Calculations on Mg4MnO5 (space group I4/mmm) (temperature: 300, grain: 20) with Boltzmann equation in PET-OMat, on a structure that the potential relaxed and DFT didn't yield a coherence (tunnelling) conductivity normalised to total κL at 300 K (BTE, MLIP force constants) of 4.85 %, a four-phonon scattering fraction for heat-carrying phonons at 300 K (BTE, MLIP) of 8.3 %, a thermal-conductivity-weighted median phonon mean free path at 300 K from the BTE with a machine-learning interatomic potential of 26.8 nm, a MLIP lattice thermal conductivity in the a direction at 300 K from the phonon BTE of 17.49 W/(m K), a lattice thermal conductivity along the b axis at 300 K from the Boltzmann transport equation with a machine-learning potential of 17.49 W/(m K) and a lattice thermal conductivity along [001] at 300 K obtained by solving the BTE with MLIP force constants of 11.92 W/(m K).

With Boltzmann equation in PET-MAD, on a structure that the potential relaxed and DFT didn't, we obtain for Pt3NiS4 (space group P4_2/m) (temperature: 300) a coherence (tunnelling) conductivity normalised to total κL at 300 K (BTE, MLIP force constants) of 0.30 %, a four-phonon scattering fraction for heat-carrying phonons at 300 K (BTE, MLIP) of 7.1 %, a thermal-conductivity-weighted median phonon mean free path at 300 K from the BTE with a machine-learning interatomic potential of 205.9 nm, a MLIP lattice thermal conductivity in the a direction at 300 K from the phonon BTE of 34.33 W/(m K), a lattice thermal conductivity along the b axis at 300 K from the Boltzmann transport equation with a machine-learning potential of 34.33 W/(m K) and a lattice thermal conductivity along [001] at 300 K obtained by solving the BTE with MLIP force constants of 27.51 W/(m K).

Calculations on NiO2 (space group Fd-3m) (temperature: 300) with Boltzmann equation in PET-OMat, on a structure that the potential relaxed and DFT didn't yield a coherence (tunnelling) conductivity normalised to total κL at 300 K (BTE, MLIP force constants) of 0.78 %, a four-phonon scattering fraction for heat-carrying phonons at 300 K (BTE, MLIP) of 2.6 %, a thermal-conductivity-weighted median phonon mean free path at 300 K from the BTE with a machine-learning interatomic potential of 96.1 nm, a MLIP lattice thermal conductivity in the a direction at 300 K from the phonon BTE of 38.84 W/(m K), a lattice thermal conductivity along the b axis at 300 K from the Boltzmann transport equation with a machine-learning potential of 38.84 W/(m K) and a lattice thermal conductivity along [001] at 300 K obtained by solving the BTE with MLIP force constants of 38.84 W/(m K).

Calculations on CuAlO2 (space group R-3m) (temperature: 300) with Boltzmann equation in PET-MAD, on a structure that the potential relaxed and DFT didn't yield a coherence (tunnelling) conductivity normalised to total κL at 300 K (BTE, MLIP force constants) of 0.31 %, a four-phonon scattering fraction for heat-carrying phonons at 300 K (BTE, MLIP) of 10.3 %, a thermal-conductivity-weighted median phonon mean free path at 300 K from the BTE with a machine-learning interatomic potential of 71.9 nm, a MLIP lattice thermal conductivity in the a direction at 300 K from the phonon BTE of 51.37 W/(m K), a lattice thermal conductivity along the b axis at 300 K from the Boltzmann transport equation with a machine-learning potential of 51.37 W/(m K) and a lattice thermal conductivity along [001] at 300 K obtained by solving the BTE with MLIP force constants of 70.92 W/(m K). Experimentally, it has a thermal conductivity of 3.5 W/(m K) (delafossite, 298 K) and a thermal conductivity of 3.5 W/(m K) (delafossite, 298 K, bulk material).

Calculations on SnNiSi2O7 (space group C2) (temperature: 300) with Boltzmann equation in PET-OMat, on a structure that the potential relaxed and DFT didn't yield a coherence (tunnelling) conductivity normalised to total κL at 300 K (BTE, MLIP force constants) of 8.00 %, a four-phonon scattering fraction for heat-carrying phonons at 300 K (BTE, MLIP) of 16.0 %, a thermal-conductivity-weighted median phonon mean free path at 300 K from the BTE with a machine-learning interatomic potential of 20.3 nm, a MLIP lattice thermal conductivity in the a direction at 300 K from the phonon BTE of 3.39 W/(m K), a lattice thermal conductivity along the b axis at 300 K from the Boltzmann transport equation with a machine-learning potential of 4.13 W/(m K) and a lattice thermal conductivity along [001] at 300 K obtained by solving the BTE with MLIP force constants of 4.96 W/(m K).

Calculations on wurtzite MgS (space group P6_3mc) (temperature: 300, grain: 20) with Boltzmann equation in PET-MAD, on a structure that the potential relaxed and DFT didn't yield a coherence (tunnelling) conductivity normalised to total κL at 300 K (BTE, MLIP force constants) of 0.24 %, a four-phonon scattering fraction for heat-carrying phonons at 300 K (BTE, MLIP) of 13.9 %, a thermal-conductivity-weighted median phonon mean free path at 300 K from the BTE with a machine-learning interatomic potential of 68.0 nm, a MLIP lattice thermal conductivity in the a direction at 300 K from the phonon BTE of 39.46 W/(m K), a lattice thermal conductivity along the b axis at 300 K from the Boltzmann transport equation with a machine-learning potential of 39.46 W/(m K) and a lattice thermal conductivity along [001] at 300 K obtained by solving the BTE with MLIP force constants of 42.05 W/(m K).

With Boltzmann equation in PET-MAD, on a structure that the potential relaxed and DFT didn't, we obtain for Bi2SnCs2 (space group Ibam) (temperature: 300) a coherence (tunnelling) conductivity normalised to total κL at 300 K (BTE, MLIP force constants) of 8.55 %, a four-phonon scattering fraction for heat-carrying phonons at 300 K (BTE, MLIP) of 12.3 %, a thermal-conductivity-weighted median phonon mean free path at 300 K from the BTE with a machine-learning interatomic potential of 19.5 nm, a MLIP lattice thermal conductivity in the a direction at 300 K from the phonon BTE of 0.40 W/(m K), a lattice thermal conductivity along the b axis at 300 K from the Boltzmann transport equation with a machine-learning potential of 0.29 W/(m K) and a lattice thermal conductivity along [001] at 300 K obtained by solving the BTE with MLIP force constants of 0.87 W/(m K).

Calculations on LaSiTe3 (space group R-3) (temperature: 300) with Boltzmann equation in PET-MAD, on a structure that the potential relaxed and DFT didn't yield a coherence (tunnelling) conductivity normalised to total κL at 300 K (BTE, MLIP force constants) of 7.05 %, a four-phonon scattering fraction for heat-carrying phonons at 300 K (BTE, MLIP) of 8.8 %, a thermal-conductivity-weighted median phonon mean free path at 300 K from the BTE with a machine-learning interatomic potential of 24.2 nm, a MLIP lattice thermal conductivity in the a direction at 300 K from the phonon BTE of 1.80 W/(m K), a lattice thermal conductivity along the b axis at 300 K from the Boltzmann transport equation with a machine-learning potential of 1.80 W/(m K) and a lattice thermal conductivity along [001] at 300 K obtained by solving the BTE with MLIP force constants of 0.39 W/(m K).